Computed values

## CaAuIn (No. 62), (100) facet, 14.6 Å thick layer
LDA results
computed E_g: 0.00 eV

## TiAuAl, slab cut parallel to the (11-20) plane, thickness ≈ 11 Å, In substituted for the outermost Al
HISS results
computed E_g: 0.00 eV